Calculated properties

reaction RuCp(CO)* → Ru(Cp)* + CO* on Ru(10-11) by harmonic transition-state theory on optB88-vdW//rev-vdW-DF2 (remark: the same calculation in rev-vdW-DF2 missed its lab check on barriers) => log₁₀ of the forward rate constant kf (s⁻¹) at 200 °C 9.3, log₁₀ of the forward rate constant kf (s⁻¹) at 300 °C 10.0, log₁₀ of the forward rate constant kf (s⁻¹) at 400 °C 10.5, log10 of the backward rate constant in site⁻¹ s⁻¹ at 300 °C and unit coverages 8.4
the reaction CCHCHCO* → CHCHC* + CO* on Ir(211) by harmonic transition-state theory on rev-vdW-DF2 (remark: this method missed its lab check on barriers) => log₁₀ of the forward rate constant kf (s⁻¹) at 200 °C 10.9, log₁₀ of the forward rate constant kf (s⁻¹) at 300 °C 11.4, log₁₀ of the forward rate constant kf (s⁻¹) at 400 °C 11.7, log10 of the backward rate constant in site⁻¹ s⁻¹ at 300 °C and unit coverages -1.2
the reaction Al(CH3CH(CH2)CH3)(acac)* → Al(CH3CH(CH2)CH3)* + acac* on Al-terminated θ-CuAl2(001), acac: acetylacetonate by harmonic transition-state theory on RPBE//rev-vdW-DF2 (remark: DFT didn't follow the whole path) => log₁₀ of the forward rate constant kf (s⁻¹) at 200 °C 2.3, log₁₀ of the forward rate constant kf (s⁻¹) at 300 °C 4.2, log₁₀ of the forward rate constant kf (s⁻¹) at 400 °C 5.5
reaction cyclo[CH2CH2CH2CH2CH2]* → cyclo[CH2CH2CH2CH2CH]* + H* on Si-terminated C49-TiSi2(021) (axes a < c < b) by harmonic transition-state theory on optB88-vdW//rev-vdW-DF2 (remark: the same calculation in rev-vdW-DF2 missed its lab check on barriers) => log₁₀ of the forward rate constant kf (s⁻¹) at 200 °C -1.6, log₁₀ of the forward rate constant kf (s⁻¹) at 300 °C 0.8, log₁₀ of the forward rate constant kf (s⁻¹) at 400 °C 2.5, log10 of the backward rate constant in site⁻¹ s⁻¹ at 300 °C and unit coverages -2.5, log₁₀ of the surface reaction probability per collision from the gas phase at 300 °C -10.9
reaction SiC* → C* + Si* on Si-terminated MnP-type RhSi(011) (axes b < a < c) by harmonic transition-state theory on r²SCAN+rVV10//rev-vdW-DF2 (remark: the same calculation in rev-vdW-DF2 missed its lab check on barriers; the surface itself rearranges) => log₁₀ of the forward rate constant kf (s⁻¹) at 200 °C 9.2, log₁₀ of the forward rate constant kf (s⁻¹) at 300 °C 9.9, log₁₀ of the forward rate constant kf (s⁻¹) at 400 °C 10.3
reaction W(Cp)* + O* → W(cyclo[CCHCHCHCH])* + OH* on W(110) by harmonic transition-state theory on optB88-vdW//rev-vdW-DF2 (remark: the same calculation in rev-vdW-DF2 missed its lab check on barriers) => log10 of the forward rate constant in site⁻¹ s⁻¹ at 200 °C and unit coverages -2.4, log10 of the forward rate constant in site⁻¹ s⁻¹ at 300 °C and unit coverages 0.1, log10 of the forward rate constant in site⁻¹ s⁻¹ at 400 °C and unit coverages 1.9, log10 of the backward rate constant in site⁻¹ s⁻¹ at 300 °C and unit coverages 9.6
the reaction SiBrCl2* → SiCl2* + Br* on Si-terminated tetragonal WSi2(112) by harmonic transition-state theory on r²SCAN+rVV10//rev-vdW-DF2 (remark: the same calculation in rev-vdW-DF2 missed its lab check on barriers; the saddle is mainly another motion than the bond's breaking) => log₁₀ of the forward rate constant kf (s⁻¹) at 200 °C 10.3, log₁₀ of the forward rate constant kf (s⁻¹) at 300 °C 10.6, log₁₀ of the forward rate constant kf (s⁻¹) at 400 °C 10.8, log10 of the backward rate constant in site⁻¹ s⁻¹ at 300 °C and unit coverages 6.0
the reaction NHNH* → 2 NH* on Mo(321) by harmonic transition-state theory on rev-vdW-DF2 (remark: this method missed its lab check on barriers) => log₁₀ of the forward rate constant kf (s⁻¹) at 200 °C 11.8, log₁₀ of the forward rate constant kf (s⁻¹) at 300 °C 12.1, log₁₀ of the forward rate constant kf (s⁻¹) at 400 °C 12.2, log10 of the backward rate constant in site⁻¹ s⁻¹ at 300 °C and unit coverages -9.6, log₁₀ of the surface reaction probability per collision from the gas phase at 300 °C 0.0
elementary step *AlCl + *H → *Al + *HCl over Rh(111) by harmonic transition-state theory on optB88-vdW//rev-vdW-DF2 (remark: the same calculation in rev-vdW-DF2 missed its lab check on barriers) => log10 of the forward rate constant in site⁻¹ s⁻¹ at 200 °C and unit coverages -7.7, log10 of the forward rate constant in site⁻¹ s⁻¹ at 300 °C and unit coverages -3.9, log10 of the forward rate constant in site⁻¹ s⁻¹ at 400 °C and unit coverages -1.2, log10 of the backward rate constant in site⁻¹ s⁻¹ at 300 °C and unit coverages 12.8
the reaction SiCl2I2* → SiClI2* + Cl* on Si-terminated IrSi(011) (axes b < a < c) by harmonic transition-state theory on optB88-vdW//rev-vdW-DF2 (remark: the same calculation in rev-vdW-DF2 missed its lab check on barriers; only an estimate, as no saddle converged) => log₁₀ of the forward rate constant kf (s⁻¹) at 200 °C 7.8, log₁₀ of the forward rate constant kf (s⁻¹) at 300 °C 8.8, log₁₀ of the forward rate constant kf (s⁻¹) at 400 °C 9.5, log10 of the backward rate constant in site⁻¹ s⁻¹ at 300 °C and unit coverages -6.1, log₁₀ of the surface reaction probability per collision from the gas phase at 300 °C -1.0
CH3N(CH)CH3* → CH3N(C)CH3* + H* on Cu(111) by harmonic transition-state theory on optB88-vdW//rev-vdW-DF2 (remark: the same calculation in rev-vdW-DF2 missed its lab check on barriers) => log₁₀ of the forward rate constant kf (s⁻¹) at 200 °C 6.6, log₁₀ of the forward rate constant kf (s⁻¹) at 300 °C 7.7, log₁₀ of the forward rate constant kf (s⁻¹) at 400 °C 8.5, log10 of the backward rate constant in site⁻¹ s⁻¹ at 300 °C and unit coverages 6.9
the reaction Ta(NH2)Br2* → Ta(NH2)Br* + Br* on N-terminated ε-TaN(10-11) by harmonic transition-state theory on r²SCAN+rVV10//rev-vdW-DF2 (remark: the same calculation in rev-vdW-DF2 missed its lab check on barriers) => log₁₀ of the forward rate constant kf (s⁻¹) at 200 °C 11.5, log₁₀ of the forward rate constant kf (s⁻¹) at 300 °C 11.6, log₁₀ of the forward rate constant kf (s⁻¹) at 400 °C 11.7, log10 of the backward rate constant in site⁻¹ s⁻¹ at 300 °C and unit coverages 6.2
Ti(NH2)I* + H* → Ti(NH2)* + HI* on TiN(100) (N/Ti termination) by harmonic transition-state theory on r²SCAN+rVV10//rev-vdW-DF2 (remark: the same calculation in rev-vdW-DF2 missed its lab check on barriers; no saddle, and the path may rise further) => log10 of the forward rate constant in site⁻¹ s⁻¹ at 200 °C and unit coverages -17.3, log10 of the forward rate constant in site⁻¹ s⁻¹ at 300 °C and unit coverages -11.8, log10 of the forward rate constant in site⁻¹ s⁻¹ at 400 °C and unit coverages -7.9, log10 of the backward rate constant in site⁻¹ s⁻¹ at 300 °C and unit coverages 13.1
the reaction HCO* → CO* + H* on Ni-terminated δ-Ni2Si(100) (axes b < a < c) by harmonic transition-state theory on optB88-vdW//rev-vdW-DF2 (remark: the same calculation in rev-vdW-DF2 missed its lab check on barriers) => log₁₀ of the forward rate constant kf (s⁻¹) at 200 °C 5.9, log₁₀ of the forward rate constant kf (s⁻¹) at 300 °C 7.3, log₁₀ of the forward rate constant kf (s⁻¹) at 400 °C 8.3, log10 of the backward rate constant in site⁻¹ s⁻¹ at 300 °C and unit coverages -1.3
PH3* → PH2* + H* on the Si-terminated Mo3Si(110) surface by harmonic transition-state theory on optB88-vdW//rev-vdW-DF2 (remark: the same calculation in rev-vdW-DF2 missed its lab check on barriers) => log₁₀ of the forward rate constant kf (s⁻¹) at 200 °C 7.8, log₁₀ of the forward rate constant kf (s⁻¹) at 300 °C 8.6, log₁₀ of the forward rate constant kf (s⁻¹) at 400 °C 9.1, log10 of the backward rate constant in site⁻¹ s⁻¹ at 300 °C and unit coverages 11.1, log₁₀ of the surface reaction probability per collision from the gas phase at 300 °C 0.0
the reaction NbH2* → NbH* + H* on Si-terminated NbSi2(10-12) by harmonic transition-state theory on rev-vdW-DF2 (remark: this method missed its lab check on barriers; the surface itself rearranges) => log₁₀ of the forward rate constant kf (s⁻¹) at 200 °C 8.6, log₁₀ of the forward rate constant kf (s⁻¹) at 300 °C 9.4, log₁₀ of the forward rate constant kf (s⁻¹) at 400 °C 10.0, log10 of the backward rate constant in site⁻¹ s⁻¹ at 300 °C and unit coverages 9.8
the reaction Ti(CH3)F3* → TiF3* + CH3* on Al-terminated γ-TiAl(110) by harmonic transition-state theory on rev-vdW-DF2 (remark: this method missed its lab check on barriers) => log₁₀ of the forward rate constant kf (s⁻¹) at 200 °C 3.5, log₁₀ of the forward rate constant kf (s⁻¹) at 300 °C 5.3, log₁₀ of the forward rate constant kf (s⁻¹) at 400 °C 6.5, log10 of the backward rate constant in site⁻¹ s⁻¹ at 300 °C and unit coverages 9.7
the reaction CH3NH* → CH2NH* + H* on Si-terminated TiSi(210) (axes b < c < a) by harmonic transition-state theory on rev-vdW-DF2 (remark: this method missed its lab check on barriers) => log₁₀ of the forward rate constant kf (s⁻¹) at 200 °C 4.4, log₁₀ of the forward rate constant kf (s⁻¹) at 300 °C 5.9, log₁₀ of the forward rate constant kf (s⁻¹) at 400 °C 6.9, log10 of the backward rate constant in site⁻¹ s⁻¹ at 300 °C and unit coverages 8.3
transfer of one chlorine atom from adsorbed MoNCl4 to the Mo/N-terminated β-Mo2N(001) surface to leave adsorbed MoNCl3 by harmonic transition-state theory on RPBE//rev-vdW-DF2 => log₁₀ of the forward rate constant kf (s⁻¹) at 200 °C -0.2, log₁₀ of the forward rate constant kf (s⁻¹) at 300 °C 2.0, log₁₀ of the forward rate constant kf (s⁻¹) at 400 °C 3.5, log10 of the backward rate constant in site⁻¹ s⁻¹ at 300 °C and unit coverages -5.5
reaction Ru(tmm)(CO)* → Ru(tmm)* + CO* on Al-terminated RuAl(100), tmm: trimethylenemethane by harmonic transition-state theory on optB88-vdW//rev-vdW-DF2 (remark: the same calculation in rev-vdW-DF2 missed its lab check on barriers) => log₁₀ of the forward rate constant kf (s⁻¹) at 200 °C -3.0, log₁₀ of the forward rate constant kf (s⁻¹) at 300 °C -0.3, log₁₀ of the forward rate constant kf (s⁻¹) at 400 °C 1.7, log10 of the backward rate constant in site⁻¹ s⁻¹ at 300 °C and unit coverages 9.9
the reaction CH2C(CH)N* → CHC(CH)N* + H* on Si-terminated CoSi2(111) by harmonic transition-state theory on RPBE//rev-vdW-DF2 => log₁₀ of the forward rate constant kf (s⁻¹) at 200 °C 2.6, log₁₀ of the forward rate constant kf (s⁻¹) at 300 °C 4.5, log₁₀ of the forward rate constant kf (s⁻¹) at 400 °C 5.8, log10 of the backward rate constant in site⁻¹ s⁻¹ at 300 °C and unit coverages 8.8
the reaction SiH2Cl* → SiH2* + Cl* on Ru/Si-terminated CsCl-type RuSi(110) by harmonic transition-state theory on optB88-vdW//rev-vdW-DF2 (remark: the same calculation in rev-vdW-DF2 missed its lab check on barriers) => log₁₀ of the forward rate constant kf (s⁻¹) at 200 °C 4.3, log₁₀ of the forward rate constant kf (s⁻¹) at 300 °C 5.9, log₁₀ of the forward rate constant kf (s⁻¹) at 400 °C 6.9, log10 of the backward rate constant in site⁻¹ s⁻¹ at 300 °C and unit coverages 10.9
the reaction AlH2F* → AlH2* + F* on Al/Ni-terminated NiAl(110) by harmonic transition-state theory on r²SCAN+rVV10//rev-vdW-DF2 (remark: the same calculation in rev-vdW-DF2 missed its lab check on barriers) => log₁₀ of the forward rate constant kf (s⁻¹) at 200 °C 3.3, log₁₀ of the forward rate constant kf (s⁻¹) at 300 °C 5.0, log₁₀ of the forward rate constant kf (s⁻¹) at 400 °C 6.3, log10 of the backward rate constant in site⁻¹ s⁻¹ at 300 °C and unit coverages 11.9, log₁₀ of the surface reaction probability per collision from the gas phase at 300 °C 0.0
elementary step CHNCC* → CCNC* + H* at the Al/Co-terminated (110) surface of CoAl by harmonic transition-state theory on r²SCAN+rVV10//rev-vdW-DF2 (remark: the same calculation in rev-vdW-DF2 missed its lab check on barriers; the energy of spin polarization is rev-vdW-DF2's; the program warned about an electronic state; the slab's lower magnetic state isn't used) => log₁₀ of the forward rate constant kf (s⁻¹) at 200 °C 9.1, log₁₀ of the forward rate constant kf (s⁻¹) at 300 °C 10.0, log₁₀ of the forward rate constant kf (s⁻¹) at 400 °C 10.6, log10 of the backward rate constant in site⁻¹ s⁻¹ at 300 °C and unit coverages 5.6
decomposition of a surface-bound C6 chain to 2 CCC adsorbates on silicon-terminated TaSi2(10-12), chain-C6: a chain of bare carbon atoms by harmonic transition-state theory on RPBE//rev-vdW-DF2 (remark: the surface itself rearranges; a much lower path may exist) => log₁₀ of the forward rate constant kf (s⁻¹) at 200 °C -1.5, log₁₀ of the forward rate constant kf (s⁻¹) at 300 °C 1.3, log₁₀ of the forward rate constant kf (s⁻¹) at 400 °C 3.3, log10 of the backward rate constant in site⁻¹ s⁻¹ at 300 °C and unit coverages -2.3
elementary step CH3NC* → CH2NC* + H* at the Al/Ir-terminated (110) surface of IrAl by harmonic transition-state theory on optB88-vdW//rev-vdW-DF2 (remark: the same calculation in rev-vdW-DF2 missed its lab check on barriers) => log₁₀ of the forward rate constant kf (s⁻¹) at 200 °C 0.2, log₁₀ of the forward rate constant kf (s⁻¹) at 300 °C 2.1, log₁₀ of the forward rate constant kf (s⁻¹) at 400 °C 3.5, log10 of the backward rate constant in site⁻¹ s⁻¹ at 300 °C and unit coverages 6.1
the reaction cyclo[CH2CH2CH2CHCH]* → cyclo[CH2CH2CHCHCH]* + H* on Si-terminated NiSi2(111) by harmonic transition-state theory on r²SCAN+rVV10//rev-vdW-DF2 (remark: the same calculation in rev-vdW-DF2 missed its lab check on barriers) => log₁₀ of the forward rate constant kf (s⁻¹) at 200 °C 4.2, log₁₀ of the forward rate constant kf (s⁻¹) at 300 °C 5.9, log₁₀ of the forward rate constant kf (s⁻¹) at 400 °C 7.1, log10 of the backward rate constant in site⁻¹ s⁻¹ at 300 °C and unit coverages 6.4, log₁₀ of the surface reaction probability per collision from the gas phase at 300 °C -0.9